[ωB97M-V/SMD//B3LYP-D4] first saddle point for aqueous H2O2 cleaving the Mo-O bond of MoO2(OH)-OMoO2OH (cluster model for MoO3), with the O-O bond of H2O2 unbroken, 3 further explicit waters, etchant at 1 mol/L, a path on which the metal first binds the new group; at this point: Mo-O forms: Wiberg index of the scissile Mo–O bond to the leaving group = 0.76, partial charge on the central Mo from IAO population analysis = 1.94 e, IAO partial charge of the leaving oxygen atom = -0.81 e, WBI(Mo–O, forming) = 0.04
[ωB97M-V/SMD//B3LYP-D4] intermediate formed during Mo–O scission of the MoO3 model cluster MoO2(OH)-OMoO2OH by aqueous HCl, 3 further explicit waters, etchant at 1 mol/L, its parts already together, a path on which the metal first binds the new group; at this point: with the bond whole and a new group other than water on the metal: Wiberg index of the scissile Mo–O bond to the leaving group = 0.62, partial charge on the central Mo from IAO population analysis = 1.77 e, IAO partial charge of the leaving oxygen atom = -0.78 e, Wiberg bond index (WBI) for the new Mo-Cl bond = 0.61
[ωB97M-V/SMD//B3LYP-D4] first TS of the aqueous MoO2(OH)-OMoO2OH + H3PO4 reaction (Mo-O bond breaking, cluster model of MoO3), no further explicit waters, etchant at 1 mol/L, a path on which the metal first binds the new group; at this point: Mo-O forms: Wiberg index of the scissile Mo–O bond to the leaving group = 0.76, partial charge on the central Mo from IAO population analysis = 1.96 e, IAO partial charge of the leaving oxygen atom = -0.79 e, WBI(Mo–O, forming) = 0.05